Computed values

Formula	Space group	Case	Functional	Remark	Result	experiment
CsSrFeO3	Cmce	-	r2SCAN	-	net spin moment 0.00 μB/atom	-
ordered TiSe0.25S1.75	-	two-dimensional (2D) nanosheet, uniaxially strained by +0.75% along a shortest lattice vector	GFN1-xTB (tight binding)	doubtful: the cells may differ in a second way, such as a distortion that only some of them made, so their differences needn't come from the stated change	computed Eg 0.47 eV	-
Hg3PO4Br	P213	-	SevenNet-0+D3(BJ) (machine-learned potential)	-	E_form -1.19 eV/atom	-
Sr2BiNbO6	Amm2	-	r2SCAN	-	unit cell dimension a 7.740 Å; unit cell dimension b 6.126 Å; c 9.722 Å; volumetric mass density 4.130 g/cm3; average nearest-neighbour interatomic distance 2.027 Å	-
PbSi4CGe4	Imm2	-	LAK	doubtful	density of electronic states g(E) within roughly 0.2 eV on either side of the Fermi level 0.125 states/eV per atom	-
GeSc2Te4	-	two-dimensional (2D) nanosheet	MACE-MPA-0 (machine-learned potential)	-	softest optical mode frequency at q = 0 (negative if unstable) 20.20 cm⁻¹	-
FeGa2	P4/mmm	-	r2SCAN	-	density of electronic states g(E) within roughly 0.2 eV on either side of the Fermi level 0.288 states/eV per atom; average vF 6.545 10⁵ m/s; spin polarization near the Fermi level 1.59 %; maximum atom-resolved spin moment 2.532 μB	-
zinc-blende AlAs	F-43m	-0.75% uniaxial strain along [111]	HSE06@PBE	-	computed minimum direct energy gap 2.754 eV	unstrained AlAs (zincblende, F-43m): smallest direct gap 3.03 eV (300 K, excitonic gap, high impurity content, photoluminescence)
Li3Co3MnO8	R-3m	-	PBE+U	-	maximum atom-resolved spin moment 3.080 μB	-
spinel nickel cobalt sulfide	-	-	PBEsol	-	density of electronic states g(E) within roughly 0.4 eV on either side of the Fermi level 0.523 states/eV per atom	-
Hf4TaC5	R-3m	-	PET-OMAD-S (machine-learned potential)	without LO-TO splitting	highest phonon wavenumber at q = 0 (without LO–TO splitting) 680 cm⁻¹	-
RuPt	P4/mmm	+1.6% (001) biaxial strain	r2SCAN	-	volume 14.6 A^3/atom	-